Simulation summary

compound	symmetry	system	functional	remark	result
GePtSe	Pca2_1	-	r2SCAN + SOC	The undoped crystal's own electrons and holes change the coefficient by 10 μV/K or more up to 10¹⁸ per cm³ at 600 K and up to 10¹⁹ at 900 K, and the second set's often at heavier doping and lower temperature too. Those values, of which some even have their sign reversed, hang on the gap, and on giving electrons and holes the same relaxation time. r2SCAN usually makes a gap too narrow. HSE06 gives these bands a gap of 0.86 eV	carrier concentration n = p in the undoped material at room temperature 7.6e+13 per cm³; carrier concentration n = p in the undoped material at 600 K 1.2e+17 per cm³; carrier concentration n = p in the undoped material at 900 K 2.2e+18 per cm³
As4Ca3P2Sr3	P-62m	-	r2SCAN+rVV10	-	root-mean-square displacement of Sr along one axis at 298 K 0.093 Å; root-mean-square displacement of Ca along one axis at 298 K 0.097 Å; root-mean-square displacement of As along one axis at 298 K 0.096 Å; root-mean-square displacement of P along one axis at 298 K 0.095 Å
MnO4Ta	P-1	absolute temperature 300 K	r2SCAN+U	-	median free path ℓ of the phonons that carry heat 49 nm; median v_g of heat-carrying phonons 2.9 km/s; median heat-carrier lifetime 13 ps
alpha-O9P2Zr2	-	absolute temperature 600 K	r2SCAN	-	κ_L along a in a single 100 nm grain 1.9 W m-1 K-1; b-axis κ_ph within one 100 nm crystallite 3.0 W m-1 K-1; lattice thermal conductivity along the c axis within a single 100 nm grain 1.4 W m-1 K-1